Simulation summary

iron tetrafluoride [Fdd2, no. 43], metal: Li, start: crystal | r2SCAN+U | capacity for Li of the first step of reduction: 68 mAh/g